Computed values

PET-OMat-S (machine-learned potential) predicts that Au3Ag3Sn2 in Pm, No. 6 (shear strain of +4.5% between the [001] and [010] directions) has an E_strain of 0.658 meV/atom and a shearing stress (τ) of 0.329 GPa.

PBE predicts that GeSi2N4 in P21/m (+1.6% biaxial strain in the (001) plane) (remark: doubtful) has an E_strain of 6.647 meV/atom.

PBEsol gives zinc-blende CdS in F-43m (+1.5% biaxial strain in the (111) plane) an E_strain of 3.052 meV/atom and a mean in-plane stress (negative in compression) of 1.491 GPa.

PET-MAD-S 1.6 (machine-learned potential) gives Sc3CoC4 in Immm, No. 71 (under biaxial strain of +3% in the (001) plane) an E_strain of 20.43 meV/atom and a mean in-plane stress (negative in compression) of 9.509 GPa.

PET-OMat-S (machine-learned potential) gives TiFe in Pm-3m (+3.6% biaxial strain in the (001) plane) an E_strain of 38.33 meV/atom and a mean in-plane stress (negative in compression) of 12.69 GPa.

PET-MAD-S 1.6 (machine-learned potential) predicts that ordered Ta0.5Nb0.5B in Amm2, No. 38 (uniaxial strain ε = +1% along [100]) has an E_strain of 1.531 meV/atom and a uniaxial tensile stress (negative in compression) of 4.302 GPa.

PBE+D3(BJ) predicts that ordered MoS1.5Se0.5 in P3m1, No. 156 (uniaxial strain ε = +1.2% along [11-20]) has an E_strain of 1.495 meV/atom and a uniaxial tensile stress (negative in compression) of 2.362 GPa.

EAM (force field) gives Au3Cu4 in Imm2 (+2% biaxial strain in the (001) plane, other dimensions held) (remark: doubtful: it relaxed to a cell whose proportions differ from the given one's by over 8%) an E_strain of 13.55 meV/atom and a mean in-plane stress (negative in compression) of 7.520 GPa.

r2SCAN gives sodium oxide in Fm-3m, No. 225 (uniaxial strain ε = +2.4% along [111]) an E_strain of 1.710 meV/atom and a uniaxial tensile stress (negative in compression) of 1.618 GPa.

PET-OMAD-S (machine-learned potential) predicts that germanium antimonide in Fm-3m, No. 225 (+3% equibiaxial strain in (001), other strain components zero) has an E_strain of 21.75 meV/atom and a mean in-plane stress (negative in compression) of 4.202 GPa.

PET-OMat-S (machine-learned potential) predicts that ordered ZnS0.5Se0.5 in P-4m2, No. 115 (under biaxial strain of -0.75% in the (110) plane) has an E_strain of 0.639 meV/atom and a mean in-plane stress (negative in compression) of -0.628 GPa.

PET-OMAD-S (machine-learned potential) gives Ge2SiN4 in R3m, No. 160 (under biaxial strain of +3% in the (11-20) plane) an E_strain of 30.11 meV/atom and a mean in-plane stress (negative in compression) of 16.41 GPa.

MEAM (force field) gives Co15Al4 in P4/mmm, No. 123 (-3% equibiaxial strain in (001), other strain components zero) an E_strain of 32.08 meV/atom and a mean in-plane stress (negative in compression) of -15.40 GPa.

PET-MAD-S 1.6 (machine-learned potential) predicts that ordered Sc0.8In0.2N in C2/m, No. 12 (-1.5% strain along [010], no Poisson relaxation) has an E_strain of 3.349 meV/atom and a uniaxial tensile stress (negative in compression) of -6.281 GPa.

PBEsol predicts that Mg2Pb in Fm-3m (-1.5% biaxial strain in the (001) plane) has an E_strain of 2.958 meV/atom and a mean in-plane stress (negative in compression) of -1.179 GPa.

PET-OMat-S (machine-learned potential) gives platinum digermanide in Pnnm, No. 58 (shear strain of +1.5% between the [010] and [100] directions) an E_strain of 0.945 meV/atom and a shearing stress (τ) of 1.039 GPa.